First-principles data

According to HSE06 on r2SCAN geometries, 3.0×10²¹ cm⁻³ N-doped SiC (polytype 4H, P63mc, C-site dopant fraction 6.25%) (periodic array of neutral dopants, site beside 4 Si (quasi-cubic), at the undoped r2SCAN lattice, site symmetry 3m, no spin-orbit coupling) (remark: not checked against measurements; another form is close in energy, and other methods may prefer it) has a penetration of the Fermi level into the conduction band of the impurity-free host with as many electrons in a uniform positive background of 0.561 eV. At the LAK on r2SCAN geometries level, heavily doped Ge (Fd-3m) with P substituting for 0.781% of the host atoms (3.4×10²⁰ cm⁻³) (periodic array of neutral dopants, at the undoped r2SCAN lattice, no spin-orbit coupling, conduction band edge taken at L) (remark: not checked against measurements; the Fermi level is uncertain; the sampled k-points may miss some valleys) shows a Fermi energy measured from the bottom of the conduction band of 0.245 eV. At the HSE06 on r2SCAN geometries level, 1.3×10²¹ cm⁻³ N-doped SiC (polytype 4H, P63mc, C-site dopant fraction 2.78%) (periodic array of neutral dopants, site beside 4 Si (hexagonal), at the undoped r2SCAN lattice, site symmetry 3m, no spin-orbit coupling) (remark: not checked against measurements; another form is close in energy, and other methods may prefer it) shows a height of the Fermi level above the conduction band bottom for rigid-band doping of the pure crystal to the same free-electron density of 0.377 eV and a Fermi-level density of states N(E_F) for the same number of electrons in rigid host bands of 7.6e+21 per eV per cm³. According to LAK on r2SCAN geometries, ZnO (P63mc) with B on 6.25% of the Zn sites (2.6×10²¹ cm⁻³) (periodic array of neutral dopants, at the undoped r2SCAN lattice, no spin-orbit coupling) (remark: not checked against measurements; the Fermi level is uncertain) has a Fermi energy measured from the bottom of the conduction band of 1.540 eV.